DD-RSH-CAM with spin-orbit coupling predicts that Ca$_{7}$Cd$_{4}$Sb$_{4}$Te$_{5}$ [R$\bar{3}$m, rhombohedral] has a calculated difference between the lowest direct and fundamental band gaps (E$_{dir}$ − E$_{g}$) in DD-RSH-CAM of 0.11 eV.
DD-RSH-CAM with spin-orbit coupling predicts that SrY$_{2}$Ga$_{2}$O$_{5}$S$_{2}$ [I4/mmm, tetragonal] has a calculated difference between the lowest direct and fundamental band gaps (E$_{dir}$ − E$_{g}$) in DD-RSH-CAM of 0.00 eV.
DD-RSH-CAM predicts that AlSi2C2N [Cmc21] has a calculated difference between the lowest direct and fundamental band gaps (E$_{dir}$ − E$_{g}$) in DD-RSH-CAM of 0.58 eV.
DD-RSH-CAM with spin-orbit coupling predicts that In$_{3}$Ga$_{4}$Al$_{5}$As$_{12}$ [I$\bar{4}$, tetragonal] has a calculated difference between the lowest direct and fundamental band gaps (E$_{dir}$ − E$_{g}$) in DD-RSH-CAM of 0.00 eV.
DD-RSH-CAM with spin-orbit coupling predicts that InAlN2 [Pmc21] has a calculated difference between the lowest direct and fundamental band gaps (E$_{dir}$ − E$_{g}$) in DD-RSH-CAM of 0.00 eV.
DD-RSH-CAM with spin-orbit coupling gives LaRhSe3 [Pnma] a calculated difference between the lowest direct and fundamental band gaps (E$_{dir}$ − E$_{g}$) in DD-RSH-CAM of 0.00 eV.
DD-RSH-CAM with spin-orbit coupling gives Cu$_{2}$Al$_{2}$TeS$_{3}$ [C2, monoclinic] a calculated difference between the lowest direct and fundamental band gaps (E$_{dir}$ − E$_{g}$) in DD-RSH-CAM of 0.04 eV.
DD-RSH-CAM gives C$_{2}$F$_{4}$ [P2$_{1}$/c, monoclinic] a calculated difference between the lowest direct and fundamental band gaps (E$_{dir}$ − E$_{g}$) in DD-RSH-CAM of 0.00 eV.
DD-RSH-CAM with spin-orbit coupling predicts that CuGe$_{2}$N$_{3}$ [Cmc2$_{1}$, orthorhombic] has a calculated difference between the lowest direct and fundamental band gaps (E$_{dir}$ − E$_{g}$) in DD-RSH-CAM of 0.16 eV.
DD-RSH-CAM with spin-orbit coupling predicts that MgNiIn4Al4F30 [P-1] has a calculated difference between the lowest direct and fundamental band gaps (E$_{dir}$ − E$_{g}$) in DD-RSH-CAM of 0.03 eV.
DD-RSH-CAM with spin-orbit coupling gives ZnSi$_{2}$CN$_{2}$ [P6$_{3}$mc, hexagonal] a calculated difference between the lowest direct and fundamental band gaps (E$_{dir}$ − E$_{g}$) in DD-RSH-CAM of 0.11 eV.
DD-RSH-CAM with spin-orbit coupling predicts that Th$_{3}$CO$_{4}$ [R$\bar{3}$m, rhombohedral] has a calculated difference between the lowest direct and fundamental band gaps (E$_{dir}$ − E$_{g}$) in DD-RSH-CAM of 0.00 eV.
DD-RSH-CAM gives Mg18Ti6O23 [Pmmm] a calculated difference between the lowest direct and fundamental band gaps (E$_{dir}$ − E$_{g}$) in DD-RSH-CAM of 0.18 eV.
DD-RSH-CAM predicts that NaNdSe$_{2}$ [R$\bar{3}$m, rhombohedral] (remark: 4f levels left out) has a calculated difference between the lowest direct and fundamental band gaps (E$_{dir}$ − E$_{g}$) in DD-RSH-CAM of 0.81 eV.
DD-RSH-CAM with spin-orbit coupling gives ScGaO$_{3}$ [C2/m, monoclinic] a calculated difference between the lowest direct and fundamental band gaps (E$_{dir}$ − E$_{g}$) in DD-RSH-CAM of 0.00 eV.
DD-RSH-CAM with spin-orbit coupling gives monoclinic Y2O3 [C2/m] a calculated difference between the lowest direct and fundamental band gaps (E$_{dir}$ − E$_{g}$) in DD-RSH-CAM of 0.24 eV.
DD-RSH-CAM predicts that KTmZrSe$_{4}$ [P2/c, monoclinic] (remark: 4f levels left out) has a calculated difference between the lowest direct and fundamental band gaps (E$_{dir}$ − E$_{g}$) in DD-RSH-CAM of 0.00 eV.
DD-RSH-CAM with spin-orbit coupling predicts that columbite-type SnO$_{2}$ has a calculated difference between the lowest direct and fundamental band gaps (E$_{dir}$ − E$_{g}$) in DD-RSH-CAM of 0.00 eV.
DD-RSH-CAM with spin-orbit coupling predicts that CsSnF$_{3}$ [R3m, rhombohedral] has a calculated difference between the lowest direct and fundamental band gaps (E$_{dir}$ − E$_{g}$) in DD-RSH-CAM of 0.00 eV.
DD-RSH-CAM with spin-orbit coupling gives ThMo$_{6}$Se$_{6}$S$_{2}$ [R$\bar{3}$, rhombohedral] a calculated difference between the lowest direct and fundamental band gaps (E$_{dir}$ − E$_{g}$) in DD-RSH-CAM of 0.23 eV.
DD-RSH-CAM with spin-orbit coupling predicts that elpasolite Cs$_{2}$NaLuCl$_{6}$ [Fm$\bar{3}$m, cubic] has a calculated difference between the lowest direct and fundamental band gaps (E$_{dir}$ − E$_{g}$) in DD-RSH-CAM of 0.00 eV.
DD-RSH-CAM with spin-orbit coupling gives CaY$_{2}$Se$_{4}$ [I$\bar{4}$2d, tetragonal] a calculated difference between the lowest direct and fundamental band gaps (E$_{dir}$ − E$_{g}$) in DD-RSH-CAM of 0.00 eV.
DD-RSH-CAM with spin-orbit coupling gives Zn2GeSiAs4 [I-4] a calculated difference between the lowest direct and fundamental band gaps (E$_{dir}$ − E$_{g}$) in DD-RSH-CAM of 0.16 eV.
DD-RSH-CAM with spin-orbit coupling gives IrAsTe [P2$_{1}$3, cubic] a calculated difference between the lowest direct and fundamental band gaps (E$_{dir}$ − E$_{g}$) in DD-RSH-CAM of 0.56 eV.
DD-RSH-CAM with spin-orbit coupling gives SrCa$_{2}$Cd$_{2}$As$_{2}$Se$_{2}$ [R$\bar{3}$m, rhombohedral] a calculated difference between the lowest direct and fundamental band gaps (E$_{dir}$ − E$_{g}$) in DD-RSH-CAM of 0.01 eV.
DD-RSH-CAM gives K$_{2}$S$_{2}$O$_{7}$ [C2/c, monoclinic] a calculated difference between the lowest direct and fundamental band gaps (E$_{dir}$ − E$_{g}$) in DD-RSH-CAM of 0.03 eV.
DD-RSH-CAM with spin-orbit coupling gives InSe$_{2}$ [C2/m, monoclinic] a calculated difference between the lowest direct and fundamental band gaps (E$_{dir}$ − E$_{g}$) in DD-RSH-CAM of 0.31 eV.
DD-RSH-CAM with spin-orbit coupling predicts that Rb$_{2}$PdTe$_{2}$ [Immm, orthorhombic] has a calculated difference between the lowest direct and fundamental band gaps (E$_{dir}$ − E$_{g}$) in DD-RSH-CAM of 1.06 eV.
DD-RSH-CAM with spin-orbit coupling predicts that Be$_{2}$TaN$_{3}$ [Cmc2$_{1}$, orthorhombic] has a calculated difference between the lowest direct and fundamental band gaps (E$_{dir}$ − E$_{g}$) in DD-RSH-CAM of 0.26 eV.
DD-RSH-CAM with spin-orbit coupling gives BaSrCaH2S2 [I4mm] a calculated difference between the lowest direct and fundamental band gaps (E$_{dir}$ − E$_{g}$) in DD-RSH-CAM of 0.18 eV.
DD-RSH-CAM with spin-orbit coupling predicts that Sn$_{3}$O$_{4}$F$_{4}$ [Pbcn, orthorhombic] has a calculated difference between the lowest direct and fundamental band gaps (E$_{dir}$ − E$_{g}$) in DD-RSH-CAM of 0.00 eV.
DD-RSH-CAM with spin-orbit coupling predicts that RaWS$_{4}$ [I4$_{1}$/acd, tetragonal] has a calculated difference between the lowest direct and fundamental band gaps (E$_{dir}$ − E$_{g}$) in DD-RSH-CAM of 0.02 eV.